{"compound": "cubic Y2O3", "space_group": "Ia-3", "system": "N on O's site next to a vacancy of Y, charge -3, spin 1/2, on the Y site with 6 O at a mean 2.28 Å, about C1 symmetry, nucleus: Y with 5 O at 2.12 to 2.40 Å and 1 N at 2.31 Å, 2.31 Å from the atom with the most spin", "method": "r2SCAN on HSE06 geometries", "remark": "the isotropic part lacks core polarization", "isotropic hyperfine constant a of yttrium-89 [MHz]": -1.16, "anisotropic ⁸⁹Y hyperfine parameter b (A∥ = a + 2b) [MHz]": -2.03}